DFT results

r2SCAN predicts that polar orthorhombic (Pca21) HfO2 with Sc on 3.12% of the cation sites and P on 3.12% of the cation sites (stress-free, one quasi-random Hf30ScPO64 cell, uniform polarization reversal with oxygen crossing the cation planes, through Pbcm) (remark: the same calculation in r2SCAN+rVV10 missed its lab check; real films switch at far lower fields) has an intrinsic coercive field from the path's steepest slope (forward) of 34.5 MV/cm and an intrinsic coercive field from the path's steepest slope (backward) of 37.4 MV/cm.
PBEsol predicts that vacancy-compensated Ga-doped Pca2₁ ZrO₂, Ga on 6.25% of cation sites and vacancies on 1.56% of O sites ((001) thin film, in-plane biaxial strain +3%, one Zr₃₀Ga₂O₆₃ quasirandom supercell, homogeneous ferroelectric switching along the Pbcm path in which O²⁻ penetrates the cation planes) (remark: the same calculation in r2SCAN+rVV10 missed its lab check; the polar phase is strongly distorted; real films switch at far lower fields) has an intrinsic coercive field from the path's steepest slope (forward) of 16.5 MV/cm and an intrinsic coercive field from the path's steepest slope (backward) of 15.1 MV/cm.
r2SCAN gives w-ZnO:Cd with Cd at 8.33% of cation sites ((0001) epitaxial film, biaxial strain of +2%, alloy modelled by one Zn₄₄Cd₄O₄₈ SQS, spatially uniform P reversal passing through hexagonal BN-like layers) (remark: the same calculation in r2SCAN+rVV10 missed its lab check; real films switch at far lower fields) an intrinsic coercive field from the path's steepest slope (forward) of 18.8 MV/cm and an intrinsic coercive field from the path's steepest slope (backward) of 18.7 MV/cm.
r2SCAN+rVV10 predicts that C-substituted o-ZrO₂ (Pca2₁, polar) with C on 1.56% of anion sites and compensating vacancies on 1.56% of O sites (zero stress, Zr₃₂CO₆₂ supercell, homogeneous polarization switching via the tetragonal phase) (remark: this method missed its lab check; real films switch at far lower fields) has an intrinsic coercive field from the path's steepest slope (forward) of 5.8 MV/cm and an intrinsic coercive field from the path's steepest slope (backward) of 5.7 MV/cm.
r2SCAN predicts that polar orthorhombic (Pca21) Hf0.5Zr0.5O2 ((101) film at -1% biaxial strain, one quasi-random Hf16Zr16O64 cell, uniform polarization reversal with oxygen crossing the cation planes, through Pbcm) (remark: the same calculation in r2SCAN+rVV10 missed its lab check; real films switch at far lower fields) has an intrinsic coercive field from the path's steepest slope (forward) of 16.0 MV/cm and an intrinsic coercive field from the path's steepest slope (backward) of 16.0 MV/cm.
r2SCAN predicts that vacancy-compensated Sc-doped Pca2₁ HfO₂, Sc on 6.25% of cation sites and vacancies on 1.56% of O sites ((111) thin film, in-plane biaxial strain 0%, one Hf₃₀Sc₂O₆₃ quasirandom supercell, homogeneous ferroelectric switching with the path passing through the tetragonal polymorph) (remark: the same calculation in r2SCAN+rVV10 missed its lab check; real films switch at far lower fields) has an intrinsic coercive field from the path's steepest slope (forward) of 16.1 MV/cm and an intrinsic coercive field from the path's steepest slope (backward) of 15.0 MV/cm.
r2SCAN predicts that wurtzite ZnO with La on 4.17% of the cation sites and compensating vacancies on 2.08% of the cation sites (stress-free, one quasi-random Zn45La2O48 cell, uniform polarization reversal through the layered hexagonal structure) (remark: the same calculation in r2SCAN+rVV10 missed its lab check; real films switch at far lower fields) has an intrinsic coercive field from the path's steepest slope (forward) of 18.9 MV/cm and an intrinsic coercive field from the path's steepest slope (backward) of 20.2 MV/cm.
LDA predicts that Pca2₁ Hf₀.₅Zr₀.₅O₂ with Ca on 3.12% and W on 3.12% of the cation sites (unstressed, a single quasi-random Hf₁₅Zr₁₅CaWO₆₄ supercell, uniform P reversal in which polar and spacer layers trade places) (remark: the same calculation in r2SCAN+rVV10 missed its lab check; real films switch at far lower fields) has an intrinsic coercive field from the path's steepest slope (forward) of 13.3 MV/cm and an intrinsic coercive field from the path's steepest slope (backward) of 11.8 MV/cm.
r2SCAN gives wurtzite Al₀.₇₅Sc₀.₂₅N with 4.17% of the anions replaced by As (zero external stress, single Al₃₆Sc₁₂N₄₆As₂ SQS cell, concerted ferroelectric switching via layered hexagonal geometry) (remark: the same calculation in r2SCAN+rVV10 missed its lab check; real films switch at far lower fields) an intrinsic coercive field from the path's steepest slope (forward) of 24.3 MV/cm and an intrinsic coercive field from the path's steepest slope (backward) of 21.8 MV/cm.
r2SCAN predicts that polar orthorhombic (Pca21) HfO2 with uncompensated vacancies on 3.12% of the O sites ((001) film at +2% biaxial strain, Hf32O62 cell, uniform polarization reversal with the polar and spacer layers swapping roles) (remark: the same calculation in r2SCAN+rVV10 missed its lab check; real films switch at far lower fields) has an intrinsic coercive field from the path's steepest slope (forward) of 30.7 MV/cm and an intrinsic coercive field from the path's steepest slope (backward) of 33.4 MV/cm.
PBEsol gives wurtzite AlN co-doped with Zn on 4.17% of cation sites and O on 4.17% of anion sites (zero external stress, single Al₄₆Zn₂N₄₆O₂ SQS cell, concerted ferroelectric switching via layered hexagonal geometry) (remark: the same calculation in r2SCAN+rVV10 missed its lab check; real films switch at far lower fields) an intrinsic coercive field from the path's steepest slope (forward) of 27.5 MV/cm and an intrinsic coercive field from the path's steepest slope (backward) of 27.6 MV/cm.
PBEsol gives polar orthorhombic (Pca21) HfO2 with Sc on 12.5% of the cation sites and Mo on 6.25% of the cation sites (stress-free, one quasi-random Hf26Sc4Mo2O64 cell, uniform polarization reversal with the polar and spacer layers swapping roles) (remark: the same calculation in r2SCAN+rVV10 missed its lab check; another path to the same state is lower; real films switch at far lower fields) an intrinsic coercive field from the path's steepest slope (forward) of 11.7 MV/cm and an intrinsic coercive field from the path's steepest slope (backward) of 14.7 MV/cm.
r2SCAN+rVV10 gives polar orthorhombic (Pca21) HfO2 with N on 3.12% of the anion sites and H on 3.12% of the anion sites (stress-free, Hf32O60N2H2 cell, uniform polarization reversal with the polar and spacer layers swapping roles) (remark: this method missed its lab check; another path to the same state is lower; real films switch at far lower fields) an intrinsic coercive field from the path's steepest slope (forward) of 19.3 MV/cm and an intrinsic coercive field from the path's steepest slope (backward) of 14.4 MV/cm.
r2SCAN+rVV10 gives polar orthorhombic (Pca21) HfO2 with Ti on 12.5% of the cation sites ((001) film at +2% biaxial strain, one quasi-random Hf28Ti4O64 cell, uniform polarization reversal with oxygen crossing the cation planes, through Pbcm) (remark: this method missed its lab check; real films switch at far lower fields) an intrinsic coercive field from the path's steepest slope (forward) of 15.3 MV/cm and an intrinsic coercive field from the path's steepest slope (backward) of 15.2 MV/cm.
LDA gives vacancy-compensated Ca-doped Pca2₁ HfO₂, Ca on 6.25% of cation sites and vacancies on 3.12% of O sites ((001) thin film, in-plane biaxial strain 0%, one Hf₃₀Ca₂O₆₂ quasirandom supercell, homogeneous ferroelectric switching along the Pbcm path in which O²⁻ penetrates the cation planes) (remark: the same calculation in r2SCAN+rVV10 missed its lab check; real films switch at far lower fields) an intrinsic coercive field from the path's steepest slope (forward) of 19.9 MV/cm and an intrinsic coercive field from the path's steepest slope (backward) of 19.8 MV/cm.
r2SCAN+rVV10 gives w-ZnO:Ca with Ca at 25% of cation sites ((0001) epitaxial film, biaxial strain of +1%, alloy modelled by one Zn₃₆Ca₁₂O₄₈ SQS, spatially uniform P reversal passing through hexagonal BN-like layers) (remark: this method missed its lab check; real films switch at far lower fields) an intrinsic coercive field from the path's steepest slope (forward) of 16.6 MV/cm and an intrinsic coercive field from the path's steepest slope (backward) of 16.0 MV/cm.
PBEsol predicts that Ca and Si co-doped wurtzite AlN (16.7% and 16.7% of cation sites, respectively) ((0001) epitaxial film, biaxial strain of 0%, alloy modelled by one Al₃₂Ca₈Si₈N₄₈ SQS, spatially uniform P reversal passing through hexagonal BN-like layers) (remark: the same calculation in r2SCAN+rVV10 missed its lab check; real films switch at far lower fields) has an intrinsic coercive field from the path's steepest slope (forward) of 37.7 MV/cm and an intrinsic coercive field from the path's steepest slope (backward) of 40.0 MV/cm.
PBEsol predicts that Mg and Si co-doped wurtzite GaN (8.33% and 8.33% of cation sites, respectively) ((0001) epitaxial film, biaxial strain of 0%, alloy modelled by one Ga₄₀Mg₄Si₄N₄₈ SQS, spatially uniform P reversal passing through hexagonal BN-like layers) (remark: the same calculation in r2SCAN+rVV10 missed its lab check; real films switch at far lower fields) has an intrinsic coercive field from the path's steepest slope (forward) of 42.1 MV/cm and an intrinsic coercive field from the path's steepest slope (backward) of 40.5 MV/cm.
PBEsol gives Zn and Zr co-doped wurtzite AlN (16.7% and 16.7% of cation sites, respectively) ((0001) epitaxial film, biaxial strain of +3%, alloy modelled by one Al₃₂Zn₈Zr₈N₄₈ SQS, spatially uniform P reversal passing through hexagonal BN-like layers) (remark: the same calculation in r2SCAN+rVV10 missed its lab check; real films switch at far lower fields) an intrinsic coercive field from the path's steepest slope (forward) of 13.7 MV/cm and an intrinsic coercive field from the path's steepest slope (backward) of 13.2 MV/cm.
r2SCAN predicts that Pca2₁ ZrO₂ with 6.25% Nb on cation sites and 3.12% N on anion sites (unstressed, a single quasi-random Zr₃₀Nb₂O₆₂N₂ supercell, uniform P reversal in which polar and spacer layers trade places) (remark: the same calculation in r2SCAN+rVV10 missed its lab check; another path to the same state is lower; real films switch at far lower fields) has an intrinsic coercive field from the path's steepest slope (forward) of 10.9 MV/cm and an intrinsic coercive field from the path's steepest slope (backward) of 10.8 MV/cm.
LDA predicts that vacancy-compensated Y-doped Pca2₁ HfO₂, Y on 12.5% of cation sites and vacancies on 3.12% of O sites ((111) thin film, in-plane biaxial strain 0%, one Hf₂₈Y₄O₆₂ quasirandom supercell, homogeneous ferroelectric switching along the Pbcm path in which O²⁻ penetrates the cation planes) (remark: the same calculation in r2SCAN+rVV10 missed its lab check; real films switch at far lower fields) has an intrinsic coercive field from the path's steepest slope (forward) of 25.1 MV/cm and an intrinsic coercive field from the path's steepest slope (backward) of 29.5 MV/cm.
r2SCAN+rVV10 predicts that Pca2₁ HfO₂ with Y on 6.25% and Mo on 3.12% of the cation sites (cell relaxed to zero stress, single Hf₂₉Y₂MoO₆₄ SQS, all units switched together through Pbcm, oxygen penetrating the cation planes) (remark: this method missed its lab check; real films switch at far lower fields) has an intrinsic coercive field from the path's steepest slope (forward) of 17.6 MV/cm and an intrinsic coercive field from the path's steepest slope (backward) of 17.6 MV/cm.
r2SCAN+rVV10 predicts that vacancy-compensated Er-doped Pca2₁ Hf₀.₅Zr₀.₅O₂, Er on 6.25% of cation sites and vacancies on 1.56% of O sites ((001) thin film, in-plane biaxial strain 0%, one Hf₁₅Zr₁₅Er₂O₆₃ quasirandom supercell, homogeneous ferroelectric switching along the Pbcm path in which O²⁻ penetrates the cation planes) (remark: this method missed its lab check; real films switch at far lower fields) has an intrinsic coercive field from the path's steepest slope (forward) of 17.5 MV/cm and an intrinsic coercive field from the path's steepest slope (backward) of 16.3 MV/cm.
PBEsol gives Li and P co-doped wurtzite AlN (4.17% and 4.17% of cation sites, respectively) (zero external stress, single Al₄₄Li₂P₂N₄₈ SQS cell, concerted ferroelectric switching via layered hexagonal geometry) (remark: the same calculation in r2SCAN+rVV10 missed its lab check; real films switch at far lower fields) an intrinsic coercive field from the path's steepest slope (forward) of 26.6 MV/cm and an intrinsic coercive field from the path's steepest slope (backward) of 26.4 MV/cm.
r2SCAN predicts that Pca2₁ Hf₀.₅Zr₀.₅O₂ with Sc on 12.5% and Mo on 6.25% of the cation sites (unstressed, a single quasi-random Hf₁₃Zr₁₃Sc₄Mo₂O₆₄ supercell, uniform P reversal in which polar and spacer layers trade places) (remark: the same calculation in r2SCAN+rVV10 missed its lab check; another path to the same state is lower; real films switch at far lower fields) has an intrinsic coercive field from the path's steepest slope (forward) of 10.2 MV/cm and an intrinsic coercive field from the path's steepest slope (backward) of 11.5 MV/cm.
r2SCAN+rVV10 predicts that Pca2₁ HfO₂ with Sr on 3.12% and W on 3.12% of the cation sites (cell relaxed to zero stress, single Hf₃₀SrWO₆₄ SQS, all units switched together through Pbcm, oxygen penetrating the cation planes) (remark: this method missed its lab check; real films switch at far lower fields) has an intrinsic coercive field from the path's steepest slope (forward) of 17.7 MV/cm and an intrinsic coercive field from the path's steepest slope (backward) of 19.5 MV/cm.
r2SCAN+rVV10 predicts that wurtzite BeO with Zn on 25% of the cation sites (stress-free, one quasi-random Be36Zn12O48 cell, uniform polarization reversal through the layered hexagonal structure) (remark: this method missed its lab check; real films switch at far lower fields) has an intrinsic coercive field from the path's steepest slope (forward) of 40.0 MV/cm and an intrinsic coercive field from the path's steepest slope (backward) of 39.3 MV/cm.
r2SCAN predicts that vacancy-compensated Er-doped Pca2₁ ZrO₂, Er on 6.25% of cation sites and vacancies on 1.56% of O sites (-2% biaxially strained (111) film, disorder represented by a single Zr₃₀Er₂O₆₃ SQS, concerted polarization flip, polar and spacer layers exchanging roles) (remark: the same calculation in r2SCAN+rVV10 missed its lab check; real films switch at far lower fields) has an intrinsic coercive field from the path's steepest slope (forward) of 6.8 MV/cm and an intrinsic coercive field from the path's steepest slope (backward) of 4.4 MV/cm.
r2SCAN predicts that vacancy-compensated Y-doped Pca2₁ HfO₂, Y on 6.25% of cation sites and vacancies on 1.56% of O sites ((111) thin film, in-plane biaxial strain 0%, one Hf₃₀Y₂O₆₃ quasirandom supercell, homogeneous ferroelectric switching with the path passing through the tetragonal polymorph) (remark: the same calculation in r2SCAN+rVV10 missed its lab check; real films switch at far lower fields) has an intrinsic coercive field from the path's steepest slope (forward) of 14.5 MV/cm and an intrinsic coercive field from the path's steepest slope (backward) of 13.2 MV/cm.
r2SCAN+rVV10 predicts that Pca2₁ ZrO₂ with Zn on 3.12% and W on 3.12% of the cation sites (cell relaxed to zero stress, single Zr₃₀ZnWO₆₄ SQS, all units switched together through Pbcm, oxygen penetrating the cation planes) (remark: this method missed its lab check; real films switch at far lower fields) has an intrinsic coercive field from the path's steepest slope (forward) of 13.5 MV/cm and an intrinsic coercive field from the path's steepest slope (backward) of 13.5 MV/cm.
r2SCAN predicts that Pca2₁ HfO₂ with Y on 6.25% and Nb on 6.25% of the cation sites ((001) thin film, in-plane biaxial strain +2%, one Hf₂₈Y₂Nb₂O₆₄ quasirandom supercell, homogeneous ferroelectric switching along the Pbcm path in which O²⁻ penetrates the cation planes) (remark: the same calculation in r2SCAN+rVV10 missed its lab check; real films switch at far lower fields) has an intrinsic coercive field from the path's steepest slope (forward) of 17.6 MV/cm and an intrinsic coercive field from the path's steepest slope (backward) of 17.5 MV/cm.
r2SCAN gives wurtzite GaN with Ca on 25% of the cation sites and Nb on 12.5% of the cation sites (stress-free, one quasi-random Ga30Ca12Nb6N48 cell, uniform polarization reversal through the layered hexagonal structure) (remark: the same calculation in r2SCAN+rVV10 missed its lab check; real films switch at far lower fields) an intrinsic coercive field from the path's steepest slope (forward) of 23.0 MV/cm and an intrinsic coercive field from the path's steepest slope (backward) of 23.2 MV/cm.